r²SCAN gives an In atom (with a share of the trapped electrons; neighbours O at 2.12, 2.22, 2.30 and 2.40 Å; nearest metal Ga at 2.75 Å; 1.8 Å from the defect) at an O vacancy (charge 0; the missing O was bonded to 1 In, 1 Ga and 1 Zn; nearest metals In at 1.8 Å, Ga at 2.0 Å, Zn at 2.2 Å, In at 3.3 Å and In at 3.5 Å) in amorphous In-Ga-Zn oxide (In:Ga:Zn = 2:3:1) (remark: a learned potential made the glass; includes a lasting rearrangement of the glass) a gain ΔNs in sphere-integrated s-state occupation, referenced to the same atom in the defect-free system of 0.11.